{"compound": "β-Si₃N₄(0001) with mixed NH₂ (6.0 per nm²) and NH (6.0 per nm²) termination", "system": "reaction N-H* + N-SiH2Cl* → (N)2SiH2* + HCl (later ligand exchange; following N-H* + SiH2Cl2 → N-SiH2Cl* + HCl; the grafted Si is bonded to one NH of the surface), surface cell area 1.50 nm²", "method": "r²SCAN+rVV10", "zero-point correction to the activation barrier [eV]": 0.03}
{"compound": "clean AlAs(110)", "system": "reaction Si (adatom) + Al (top layer) → Si (top layer) + Al (adatom) (an adatom's exchange into the top layer), 1.36 nm² cell", "method": "r²SCAN+rVV10", "remark": "a structure isn't fully relaxed", "zero-point correction to the activation barrier [eV]": -0.02}
{"compound": "bare Ir(111) surface", "system": "reaction WF5* → WF4* + F* (further dissociation; following WF6 → WF5* + F*; the grafted W is bonded to three Ir of the surface), surface cell area 1.02 nm²", "method": "r²SCAN+rVV10", "zero-point correction to the activation barrier (from the start of the path) [eV]": 0.00, "zero-point correction to the reaction energy [eV]": 0.01}
{"compound": "low-cristobalite SiO₂(101) carrying 4.9 single (Q³) SiOH groups per 100 Å²", "system": "reaction O-SiH3* + NH2 → O-SiH2* + NH3 (hydrogen abstraction by a radical; following O-H* + SiH3(NiPr2) → O-SiH3* + HNiPr2; the grafted Si is bonded to one O of the surface), 1.63 nm² surface cell", "method": "r²SCAN+rVV10", "zero-point correction to the activation barrier (from the adsorbed state) [eV]": -0.01, "zero-point correction to the transition-state energy (relative to the separated reactants) [eV]": 0.07, "zero-point correction to the reaction energy (from the separated reactants to the separated products) [eV]": 0.14}
{"compound": "H/Si(001)-(2×1) with ε∥ = +3.0%", "system": "reaction H* + H* → H2(g) (recombinative desorption; both atoms leave one Si atom) with both atoms from the first of two neighbouring top atoms that aren't dimerised (SiH-H and SiH-H), surface cell area 2.51 nm²", "method": "r²SCAN+rVV10", "remark": "the saddle may be that of another motion", "zero-point correction to the activation barrier [eV]": -0.06}
{"compound": "otherwise clean germanium(001)-2×1, strained by −3.0% in-plane", "system": "reaction Cl* + H* → HCl(g) (recombinative desorption) at neighbouring atoms of two dimers in one row (Ge-Cl and Ge-H), surface cell area 2.41 nm²", "method": "r²SCAN+rVV10", "zero-point correction to the activation barrier [eV]": -0.06}
{"compound": "a-InGaZnO₄ surface, OH coverage 6.9 nm⁻²", "system": "etch step *In + *OH + HF(g) → *In-F + H2O(g) (HF turning OH into H2O, with its F going to In), surface unit cell of 1.16 nm²", "method": "r²SCAN+rVV10", "remark": "one patch of a glass that a learned potential made; the saddle covers only a later part of the step; the surface is metastable, as it has a lower form", "zero-point correction to the activation barrier (from the start of the path) [eV]": 0.01, "zero-point correction to the transition-state energy (relative to the separated reactants) [eV]": 0.12}
{"compound": "hydroxylated monoclinic-phase HfO₂ (1̄11), OH site density 2.3 per nm² terminal plus 2.3 per nm² bridging", "system": "reaction OH* + EtSH → SEt* + H2O (surface group's replacement), surface cell area 1.31 nm²", "method": "r²SCAN+rVV10", "zero-point correction to the activation barrier (from the adsorbed state) [eV]": -0.10, "zero-point correction to the transition-state energy (relative to the separated reactants) [eV]": -0.03, "zero-point correction to the adsorption energy before reaction [eV]": 0.06, "zero-point correction to the reaction energy (from the separated reactants to the separated products) [eV]": 0.01}
{"compound": "pristine Al(111) surface", "system": "etch step NF3(g) → F (on 1 Al) + NF2 (on 2 Al) (NF3 breaking its N-F bond), surface unit cell of 1.10 nm²", "method": "r²SCAN+rVV10", "zero-point correction to the activation barrier (from the adsorbed state) [eV]": -0.05, "zero-point correction to the transition-state energy (relative to the separated reactants) [eV]": -0.05, "zero-point correction to the adsorption energy before reaction [eV]": 0, "zero-point correction to the reaction energy (from the separated reactants to the product) [eV]": -0.05}
{"compound": "adsorbate-free Si(001)-(2×1) with one Sn atom immediately below the reaction site", "system": "reaction SiH3CH3(g) → SiH2CH3* + H* (dissociative adsorption) at the two atoms of one dimer (bare Si and bare Si), surface cell area 2.36 nm²", "method": "r²SCAN+rVV10", "zero-point correction to the activation barrier (from the adsorbed state) [eV]": -0.02, "zero-point correction to the transition-state energy (relative to the separated reactants) [eV]": 0.01, "zero-point correction to the adsorption energy before reaction [eV]": 0.02, "zero-point correction to the reaction energy (from the separated reactants to the product) [eV]": 0.04}
{"compound": "2×1-reconstructed clean Ge(001)", "system": "reaction GeH4(g) → GeH3* + H* (dissociative adsorption; GeH3 goes to the Sn atom and H to the Ge atom) at neighbouring atoms of two dimers in one row (bare Ge and bare Sn), surface cell area 2.56 nm²", "method": "r²SCAN+rVV10", "zero-point correction to the activation barrier (from the adsorbed state) [eV]": -0.06, "zero-point correction to the transition-state energy (relative to the separated reactants) [eV]": -0.04, "zero-point correction to the adsorption energy before reaction [eV]": 0.02, "zero-point correction to the reaction energy (from the separated reactants to the product) [eV]": 0.03}
{"compound": "Si₀.₇₅Ge₀.₂₅(001) 2×1, Cl-covered, strained to Si, −1.0%", "system": "reaction SiH4(g) + Cl* → H* + SiH3Cl(g) (exchange with a surface group; the two bonds swap partners) at a surface Si atom, surface cell area 2.36 nm²", "method": "r²SCAN+rVV10", "remark": "one random arrangement of the alloy", "zero-point correction to the activation barrier (from the adsorbed state) [eV]": 0.01, "zero-point correction to the transition-state energy (relative to the separated reactants) [eV]": 0.04, "zero-point correction to the adsorption energy before reaction [eV]": 0.03, "zero-point correction to the reaction energy (from the separated reactants to the separated products) [eV]": 0.03}
{"compound": "fluorinated bixbyite Y₂O₃(111) with 3.1 F/nm²", "system": "ligand transfer F* + Si(CH3)4 → CH3* + SiF(CH3)3, which hands CH3 to a top Y atom (originally bonded to 3 O and 3 F), surface unit cell of 1.94 nm²", "method": "r²SCAN+rVV10", "zero-point correction to the activation barrier (from the adsorbed state) [eV]": -0.05, "zero-point correction to the transition-state energy (relative to the separated reactants) [eV]": -0.04, "zero-point correction to the adsorption energy before reaction [eV]": 0.01, "zero-point correction to the reaction energy (from the separated reactants to the separated products) [eV]": -0.06}
{"compound": "Si₀.₅Ge₀.₅(001) 2×1, H-covered, strained to Si, −2.0%", "system": "reaction BH3(g) + H* → BH2* + H2(g) (exchange with a surface group; the two bonds swap partners) at a surface Si atom, surface cell area 2.36 nm²", "method": "r²SCAN+rVV10", "remark": "one random arrangement of the alloy; other bonds change too", "zero-point correction to the activation barrier (from an intermediate) [eV]": -0.16, "zero-point correction to the transition-state energy (relative to the separated reactants) [eV]": -0.03, "zero-point correction to the reaction energy (from the separated reactants to the separated products) [eV]": -0.08}
{"compound": "clean Ge(001)-2×1", "system": "reaction AsH3(g) → AsH2* + H* (dissociative adsorption; AsH2 goes to the Ga atom and H to the Ge atom) at the two atoms of one dimer (bare Ge and bare Ga), 2.56 nm² cell", "method": "r²SCAN+rVV10", "remark": "the adsorbed state is at another site", "zero-point correction to the activation barrier (from the adsorbed state) [eV]": -0.11, "zero-point correction to the adsorption energy before reaction [eV]": 0.06}
{"compound": "bare Mo(110) surface", "system": "reaction NH3 → NH2* + H* (dissociative adsorption), surface cell area 1.12 nm²", "method": "r²SCAN+rVV10", "zero-point correction to the activation barrier (from the adsorbed state) [eV]": -0.19, "zero-point correction to the transition-state energy (relative to the separated reactants) [eV]": -0.09, "zero-point correction to the adsorption energy before reaction [eV]": 0.10, "zero-point correction to the reaction energy (from the separated reactants to the product) [eV]": -0.04}